Computed values

Q: What does r²SCAN give for ordered Zr0.5Ti1.5B [P-1] (biaxial ε_∥ = +1.5%, (100) plane)?
A: The maximum distance from Zr to its first-shell neighbors is 2.567 Å and the out-of-plane strain ε_⊥ for the (100) orientation is -0.623 %.

Q: What does r2SCAN+D3(BJ) give for ZrSPo [Pnma] (ε_[100] = +2%, uniaxial)?
A: The maximum distance from Zr to its first-shell neighbors is 2.556 Å and the mean ε_trans is -0.342 %.